DFT results

1. KAgO (101)/SnO2 (101) heterointerface: r²SCAN+rVV10 with HSE06 band edges valence band discontinuity ΔE_v (positive if higher in KAgO) 1.82 eV, conduction band discontinuity ΔE_c (positive if higher in KAgO) 1.92 eV